Computed values

When AlB2-type ZrB2 [P6/mmm] is calculated with HSE06 hybrid DFT, the DOS within ~0.2 eV of EF is 0.082 states/eV per atom.
We ran HSE03 on In3Al3P5Sb [P3m1, no. 156] (remark: doubtful: the gap is so narrow that the bands may be crossed or inverted) and found that its calculated lowest direct bandgap is 0.156 eV.
We ran r2SCAN meta-GGA on Zr6Cr3Ir2Au [Cmmm, no. 65] and found that its min. optical phonon freq. at Γ (imag. as negative) is 54.72 cm⁻¹.
We ran WC on ordered Cd0.25Mg0.75S0.75Se0.25 [Pmm2, no. 25] and found that its calculated lowest direct bandgap is 2.427 eV.